B2 Ca1 Li4 O6 [Pnnm, orthorhombic] was studied in HSE06@PBE, where its calculated band gap equals 6.51 eV.
Within GGA-PBE, Al1 As2 Ga2 P1 [Pm, monoclinic] (biaxially strained by +1% in the (001) plane) is found to have a calculated band gap of 1.10 eV.
Within HSE, O6 Pb1 Sn1 Ti2 [P4mm, tetragonal] is found to have a calculated band gap of 1.95 eV.
bridgmanite (MgSiO3) [Pnma, orthorhombic] (+1.5% [100] uniaxial strain) was studied in PW91, where its calculated band gap equals 5.65 eV. As measured, unstrained MgSiO3 (enstatite, Pbca) has a band gap of 8.8 eV (300 K, normal-incidence specular reflectance).